## RhCl(PF3)2(a) → RhCl(PF3)(a) + PF3(a) on Rh(211) precovered with 7.9 × 10¹⁴ CH3/cm², lateral cell area: 1.78 nm²
harmonic transition-state theory on rev-vdW-DF2 results
remark: this method missed its lab check on clean surfaces' barriers; the layer rearranges into a higher form than its reference, and a lower one may exist; the search may have missed a lower arrangement of the layer; only an estimate, as no saddle converged; may be too fast, as any rise to the separated fragments isn't counted
log10 of the reaction probability per collision from the gas (300 °C, if the layer doesn't block it): -0.3

## the reaction AlH3(N(CH3)3)* → AlH2(N(CH3)3)* + H* on Mo(110) precovered with 5.3 I per nm², 1.12 nm² cell
harmonic transition-state theory on r2SCAN+rVV10//rev-vdW-DF2 results
remark: the same calculation in rev-vdW-DF2 missed its lab check on clean surfaces' barriers; may be too fast, as any rise to the separated fragments isn't counted
log10 of the reaction probability per collision from the gas (300 °C, if the layer doesn't block it): 0.0

## the reaction Ru(dmpd)2* → Ru(CH3C(CH)CHC(CH2)CH3)(dmpd)* + H* on Ru(10-15) precovered with 11.8 H per nm², 1.69 nm² cell, dmpd: 2,4-dimethylpentadienyl
harmonic transition-state theory on RPBE//rev-vdW-DF2 results
remark: may be too fast, as any rise to the separated fragments isn't counted
log10 of the reaction probability per collision from the gas (300 °C, if the layer doesn't block it): -16.1

## splitting of surface-bound TaCl5 into adsorbed TaCl4 and one chlorine adatom on the aluminum-terminated (110) face of Al3Ta precovered with 17.9 tantalum atoms per square nanometer, lateral cell area: 1.4 nm²
harmonic transition-state theory on r2SCAN+rVV10//rev-vdW-DF2 results
remark: the same calculation in rev-vdW-DF2 missed its lab check on clean surfaces' barriers; may be too fast, as any rise to the separated fragments isn't counted; further bonds break past the saddle
log10 of the reaction probability per collision from the gas (300 °C): 0.0

## the reaction IrCl3* → IrCl2* + Cl* on Si-terminated IrSi(011) (axes b < a < c) precovered with 3.8 N(CH3)2 per nm², 1.57 nm² cell
harmonic transition-state theory on RPBE//rev-vdW-DF2 results
remark: the saddle has no imaginary mode on a rigid slab; the layer rearranges into a higher form than its reference, and a lower one may exist; an earlier saddle may be higher; may be too fast, as any rise to the separated fragments isn't counted
log10 of the reaction probability per collision from the gas (300 °C, if the layer doesn't block it): 0.0